[LAK on r2SCAN geometries] β-Ga2O3 (C2/m) with Te on 4.17% of the Ga sites (1.6×10²¹ cm⁻³), periodic array of neutral dopants, site beside 6 O, at the undoped r2SCAN lattice, site symmetry m, no spin-orbit coupling (remark: not checked against measurements; another form is close in energy, and other methods may prefer it): mean energy of the lowest minority-spin Te p level in the conduction band (above the valence band edge) = 5.02 eV, bottom of the lowest minority-spin Te p level in the conduction band (above the valence band edge) = 4.75 eV, top of the lowest minority-spin Te p level in the conduction band (above the valence band edge) = 5.27 eV, filling of the lowest minority-spin Te p level in the conduction band = 0.0 %, share on Te of the lowest minority-spin Te p level in the conduction band = 42 %